Simulation summary

a-SiO₂ with OH (reconstructed) + 4.1 HF nm⁻², recoil ejection of H2O from the surface, kick along the outward normal to the group H2O as a whole, which has no covalent bonds to the surface and whose H is outermost, 1.45 nm² cell at 0 K, one trajectory after a recoil of 1.048 eV | r2SCAN molecular dynamics (remark: may be off, as the trajectory didn't conserve energy well; a learned potential made the glass) | force pulling the H2O back (at 16.3 fs) 0.32 eV/Å | force pulling the H2O back (at 32.8 fs) 0.32 eV/Å | force pulling the H2O back (at 50.8 fs) 0.25 eV/Å | force pulling the H2O back (at 70.3 fs) 0.20 eV/Å | force pulling the H2O back (at 92.8 fs) 0.19 eV/Å | force pulling the H2O back (at 118.3 fs) 0.11 eV/Å